Simulation summary

Crystal  Space group  Case  Method  Remark  Result
ordered PbS₀.₂₅Se₀.₅Te₀.₂₅  P2/m  +1.6% biaxial strain in the (001) plane  DFT (PBEsol)  doubtful: the gap is so narrow that the bands may be crossed or inverted  theoretical direct band gap 0.138 eV
ordered Mg₀.₅Zn₀.₅S₀.₂₅Te₀.₇₅  Pmm2  +3% uniaxial strain along [100]  DFT-LDA  -  mean atomic volume 27.7 A^3/atom
LaGeN₂F  Cmcm  -1.6% uniaxial strain along [100]  HSE06 hybrid DFT  -  lowest q = 0 optical phonon frequency ν_opt (minus sign if imaginary) 57.01 cm-1
Al2B4N3P3  C222  -  PET-OMAD-S (machine-learned potential)  -  mean atomic volume 10.1 A^3/atom
ordered Ge₀.₆₂₅Si₀.₃₇₅  Amm2  -  r2SCAN meta-GGA  without LO-TO splitting  maximum zone-center phonon frequency (no LO-TO splitting) 466 cm-1
PbZnSnS₃  P3m1  on the lattice of PbCdSnS3  N12  -  theoretical direct band gap 0.749 eV
Y6InBiO2  Fm-3m  +1% uniaxial strain along [110], other dimensions held  r2SCAN meta-GGA  -  average DOS within approximately ±0.2 eV of the Fermi level 0.899 states/eV per atom; strain-induced change in total energy 0.883 meV/atom; uniaxial stress σ (positive in tension) 1.162 GPa
barium metaniobate (BaNb₂O₆)  C2/m  -  rev-vdW-DF2  doubtful: it includes the strain energy of another functional's geometry  enthalpy of formation -2.91 eV/atom
CGeSi₃  R3m  -  PET-OMat-S (machine-learned potential)  -  K0 98 GPa
CaMg₂ZnBi₂N₆  P1  -  r2SCAN meta-GGA  doubtful  hole conductivity effective mass (directional harmonic mean) 0.409 m_e
Ga₂AlPTe₃  Cm  -  DFT-LDA  -  enthalpy of formation -0.35 eV/atom
Sn₂TaNbO₇  Cm  -  DFT (PBEsol)  -  lowest q = 0 optical phonon frequency ν_opt (minus sign if imaginary) 49.14 cm-1; mean electronic dielectric constant ε∞ 6.604; n∞ (orientational average) 2.570
RbSnP  R3m  -  r2SCAN meta-GGA  -  mean atomic volume 31.7 A^3/atom
Sc6Co2NiPt3  I4mm  -  HISS  -  average DOS within approximately ±0.4 eV of the Fermi level 0.357 states/eV per atom; spin polarization ratio near the Fermi energy 30.04 %; largest local magnetic moment (spin contribution) 1.689 Bohr magnetons
CsGeSbI₆  P312  -  r2SCAN meta-GGA  without LO-TO splitting  maximum zone-center phonon frequency (no LO-TO splitting) 161 cm-1
ordered Cs₀.₅K₀.₅PO₂  C2  -  r2SCAN meta-GGA  doubtful: two programs disagree under PBEsol  enthalpy of formation -1.80 eV/atom
delafossite CuAlO2  R-3m  -3% biaxial strain in the (11-20) plane  rigid-ion Morse (force field)  -  strain-induced change in total energy 33.51 meV/atom; average in-plane stress (tensile positive) -19.33 GPa
CaYCuS₃  C2/m  -  SG4  -  theoretical electronic band gap 0.41 eV
Mg₂Sb₂Se₃SI₂  Cm  -  DFT (PBEsol)  -  enthalpy of formation -0.79 eV/atom
Al4P2AsSb  I-42m  -  DFT (PBEsol)  doubtful  static k value 11.7
BaAu₂SiTe₃Se  Cm  on the lattice of BaAg2SiTe3Se  vdW-DF2  -  theoretical electronic band gap 0.00 eV
ordered Ba₀.₂₅Ca₀.₇₅AgSn  C2  -  r2SCAN meta-GGA  -  Ba–neighbour distance averaged over the 12 closest atoms 3.465 Å; Ca–neighbour distance averaged over the 12 closest atoms 3.404 Å
Ti₃Pd₅  P4/mmm  -0.8% biaxial strain in the (110) plane  r2SCAN meta-GGA  -  perpendicular strain ε⊥ along the (110) normal 0.637 %
InAlMo2O8  P-3m1  -  DD-r2SCANH  -  theoretical direct band gap 5.302 eV
NiPbO₃  R3c  -  r2SCAN meta-GGA  doubtful: the cells may be in different spin or electronic states, so their differences needn't come from the stated change  average DOS within approximately ±0.2 eV of the Fermi level 0.452 states/eV per atom
Rb₂AuF  R-3m  -  HSE06 hybrid DFT  -  mean atomic volume 31.9 A^3/atom
Mg₂LaAs₂  P-3m1  -  OFR2  -  mean atomic volume 23.5 A^3/atom
Mg₆SeTe₅  R3  -  PBE0  -  lowest q = 0 optical phonon frequency ν_opt (minus sign if imaginary) 43.44 cm-1
W₂GeP  P4mm  -  HSEsol  -  average DOS within approximately ±0.2 eV of the Fermi level 0.277 states/eV per atom; average Fermi velocity 6.050 10⁵ m/s; Voigt–Reuss–Hill shear modulus 182.4 GPa; Young's modulus (Voigt–Reuss–Hill average) 442.8 GPa; elastic stiffness c11 452.2 GPa; elastic stiffness c12 180.7 GPa
Mn₂FeSi  F-43m  on the lattice of Mn2FeGe  r2SCAN meta-GGA  -  lowest q = 0 optical phonon frequency ν_opt (minus sign if imaginary) 170.8 cm-1
Ti₃Mn₃IrRh₂Sn₃  Imm2  -  TM  doubtful: the cell isn't fully relaxed  mean atomic volume 14.7 A^3/atom
HfZrAsN  R3m  -  N12  -  mean atomic volume 14.9 A^3/atom